At the DFT-r2SCAN level, AsRhSe [P2₁3, no. 198] shows a Vzz at the Se nucleus of 13.8 ×10²¹ V/m² and an asymmetry parameter of the electric field gradient at Se of 0.00.